PET-OMAD-S+D3(BJ) (machine-learned potential) run on In3GaP3As [Pm], -0.75% biaxial strain in the (001) plane finished: strain energy per atom = 1.043 meV atom⁻¹, average in-plane stress (tensile positive) = -0.955 GPa
vdW-DF3-opt2 run on AlAgZn [P-6m2] finished: calculated VBM–CBM gap = 0.0 eV
LAK run on YNiZn4 [R3m] (remark: doubtful: it includes the strain energy of another functional's geometry) finished: formation enthalpy = -0.2 eV atom⁻¹
PBEsol0 run on Zr2N2O [C2/m] finished: calculated lowest direct bandgap = 4.274 eV
DFT (r2SCAN) run on RbNaZrF6 [P312] finished: V/N = 19 Å3/atom
DFT (r2SCAN) run on Ti2Zr2N3 [C2/m], in the unit cell of Ti2V2N3 finished: average distance from each atom to its closest neighbor = 1.934 Å, average Zr-site bond length (4 nearest neighbors) = 2.108 Å
DFT-PBEsol run on Pt3AuAl8 [Pm-3m] finished: lowest optical phonon frequency at Γ (imaginary shown as negative) = 97.49 cm^-1
DFT-PBEsol run on Si2ClF5 [I4mm] finished: calculated VBM–CBM gap = 3.9 eV